DFT results

According to r²SCAN, ThRh$_{5}$As$_{2}$ (space group Immm) has a net magnetic moment μ of 0.00 μB per atom.